G0W0@ωB97X-D3(BJ)//ωB97X-D3(BJ) run on gaseous PH(NEtMe)2, name: bis(ethylmethylamino)phosphine (remark: not checked against measurements) finished: electron binding energy of occupied level 15, numbered downward from the highest with degenerate levels taken together = 20.7 eV, electron binding energy of occupied level 16, numbered downward from the highest with degenerate levels taken together = 21.8 eV, electron binding energy of occupied level 17, numbered downward from the highest with degenerate levels taken together = 22.4 eV, electron binding energy of occupied level 18, numbered downward from the highest with degenerate levels taken together = 24.0 eV, electron binding energy of occupied level 19, numbered downward from the highest with degenerate levels taken together = 27.6 eV, electron binding energy of occupied level 20, numbered downward from the highest with degenerate levels taken together = 28.2 eV